DFT (r2SCAN) gives LiSbF6 in R-3 a heat of formation of -2.74 eV atom⁻¹. DFT (r2SCAN) gives NbCrPt5 in #8 a heat of formation of -0.54 eV atom⁻¹.